Calculated properties

Within GW (G₀W₀@r2SCAN), wurtzite AlN (P63mc) is found to have a calculated Eg of 6.41 eV. In the lab, AlN (P63mc) shows a band gap of 6.2 eV (wurtzite, 300 K, direct).
Nb3TiO6 (P6322, No. 182) was studied in r2SCAN meta-GGA, where its calculated Eg equals 0.34 eV.